Calculated properties

Q: What does r2SCAN on r2SCAN+rVV10 geometries give for a surface Si atom (bonded to F and 3 O, and to N of the adsorbate; 0.9 Å below the adsorbate-free surface's top heavy atom) beside intact adsorbed NMe3 on a-SiO₂ (4.1 F/nm²) (adsorbed at a surface density of 0.69 × 10¹⁴ per cm²) (remark: one small patch, and a learned potential made the glass; the surface is metastable, as it has a lower form)?
A: The ground-state QTAIM charge of Si is 3.22 e and the Bader charge on Si in the core-hole state, including the charge of the hole is 3.34 e.

Q: What does RPBE//r2SCAN+rVV10 give for the etch step (*N)2SiCl2 + HCl(g) → (*N)SiCl3 + *NH (HCl breaking the Si-N back bond; once the site has reacted with 1 HCl; the site also has a dative bond to *NH2) on (0001) face of beta-Si₃N₄ bearing 6.0 chlorine atoms and 6.0 NH groups per square nanometer (in-plane cell area of 1.50 nm²) (remark: not checked against measurements; includes the relief of any strain from the step before; other bonds change too)?
A: The energy change on forming the product from the separated reactants is -1.41 eV.